Q: What does r2SCAN+rVV10 give for ferroelectric t-KNbO₃(001) (P4mm) between (001)-oriented rhodium plates with no voltage across them (16 cation planes, NbO₂/KO terminated (bottom/top), fcc Rh electrodes strained to the film, abrupt monodomain model, P pointing toward the top interface) (remark: not checked against measurements)?
A: The out-of-plane strain at the film centre with respect to bulk constrained to the same in-plane lattice is -0.1 % and the average out-of-plane polar off-centering of cations relative to anions in the bulk is 0.14 angstrom.

Q: What does r2SCAN+rVV10 give for a shorted thin-film capacitor of wurtzite-structured Al₀.₇₅Y₀.₂₅N(0001) with Zr-terminated ZrN(111) as top and bottom electrodes (film thickness 8 cation planes, less abundant cation ordered in zigzag chains, rock-salt-structured ZrN strained in-plane to match the film, atomically sharp interfaces, single-domain state) (remark: not checked against measurements)?
A: The out-of-plane strain at the film centre with respect to bulk constrained to the same in-plane lattice is 0.4 % and the average out-of-plane polar off-centering of cations relative to anions in the bulk is 0.57 angstrom.